DFT results

| crystal | space group | functional | abs(C$_{Q}$) for N [MHz] | max. NQR freq. (N) [MHz] | EFG V$_{zz}$ (Cl) [×10²¹ V/m²] | EFG asymmetry (Cl) | abs(C$_{Q}$) for Cl [MHz] | max. NQR freq. (Cl) [MHz] |
|---|---|---|---|---|---|---|---|---|
| C$_{21}$H$_{14}$ClNO | #2 | r2SCAN+rVV10 | 3.98 | 3.11 | 34.7 | 0.11 | 68.5 | 34.3 |